{"formula": "interstitial N near the a-Al2O3/a-InGaZnO4 interface", "case": "1.1 Å into the amorphous InGaZnO4 from interface 1, bonded to 1 Ga + 2 O at charge +3, bonded to 1 Al + 1 Ga + 1 O + 1 Zn at charge -1, Fermi level at the VBM of amorphous InGaZnO4, against N2 molecules", "xc": "r²SCAN", "remark": "one site in one model; not converged with the cell's size; not checked against measurements", "ΔH_f (q = +3) [eV]": -0.35}
{"formula": "wurtzite GaN", "case": "O(N)-V(N), net spin 1 μB at charge +1 and 0 μB at charge 0", "xc": "HSE06", "remark": "such barriers missed their lab check, and real ones can be far lower", "classical thermal barrier for electron capture from the 1D configuration-coordinate model, starting charge state +1 [eV]": 0.00, "activation barrier for capture of an electron at charge +1, Marcus model [eV]": 0.00, "classical h⁺ capture barrier (CCD curve crossing, q_initial = 0) [eV]": 1.24, "Marcus barrier for hole capture in charge state 0 [eV]": 1.08}
{"formula": "α-Al2O3", "sg": "R-3c", "case": "Be on Al's site, net spin 3 μB at charge +2 and 2 μB at charge +1", "xc": "HISS", "remark": "the spin is unsure", "mass-weighted structural difference ΔQ = (Σ m_i ΔR_i²)^½ between charge states +2 and +1 [amu^½ Å]": 1.66, "max. atomic displacement, +2/+1 [angstrom]": 0.17}
{"formula": "one S atom on free-standing monolayer h-BN with a Stone-Wales defect", "case": "the relaxed defect's two sides differ, and one is called the upper", "xc": "HSE06-D3(BJ) on r2SCAN+rVV10 geometries", "remark": "r2SCAN+rVV10 missed the one such barrier measured; bonds of the sheet break open; new bonds form within the sheet; leaves out a step that changes one of the sheet's bonds; the atom heals the defect; only between two bound sites, not for getting free; partly strain, at r2SCAN+rVV10's lattice constant", "penetration barrier from the landing site, approaching from above [eV]": 1.51, "below-to-above crossing barrier from the landing site [eV]": 1.51}
{"formula": "(2×1)-reconstructed Si(100) surface with each dimer atom capped by a single H", "case": "band of the C-C stretch of CH bonded to two C and Ru (the lower in wavenumber of 2 such; one mode per cell) at the reacting site after the step Si-H* + RuCp2 → Si-Ru(C5H5)* + CpH, 1.2 nm² cell", "xc": "PBEsol", "remark": "not checked against measurements; the product may have lower forms; rough, from few k-points", "infrared band strength per cell, summed over the two in-plane axes [km/mol]": 2.1}
{"formula": "ZrC", "sg": "Fm-3m", "case": "in shear on (001) along [110], other stresses relaxed", "xc": "RPBE", "shear stress based on instantaneous area at a shear strain γ of 1.4% [GPa]": 2.08, "shear stress based on instantaneous area at a shear strain γ of 3.5% [GPa]": 5.21, "shear stress based on instantaneous area at a shear strain γ of 7% [GPa]": 10.3, "shear stress based on instantaneous area at a shear strain γ of 10.5% [GPa]": 15.0, "shear stress based on instantaneous area at a shear strain γ of 14% [GPa]": 19.2, "shear stress based on instantaneous area at a shear strain γ of 17.5% [GPa]": 22.6}
{"formula": "single Pb atom on free-standing monolayer 1H-MoTe2 with one Te of the top layer substituted by O", "xc": "rev-vdW-DF2 on r2SCAN+rVV10 geometries", "remark": "not checked against measurements; the saddle is unconfirmed; assumes that the spin changes freely", "energy barrier for penetration through the sheet from above, measured from the landing site [eV]": 2.88, "crossing barrier from the lower face to the upper face, with the landed adatom as initial state [eV]": 2.63}
{"formula": "Ti", "sg": "P63/mmc", "case": "Hf substituting for Ti at the unstable stacking fault for 1/3[-12-10] slip on (10-10)", "xc": "r²SCAN", "remark": "not checked against measurements; this method probably overstates the magnetism", "segregation energy at the site closest to the fault plane (negative = bound) [eV]": -0.221}